An ultrathin sheet of vanadyl molybdate (in-plane uniaxial ε = +2%, ⊥ shortest lattice translation) was studied in PBEsol (remark: doubtful), where its magnetic moment equals 0.09 μ_B/atom.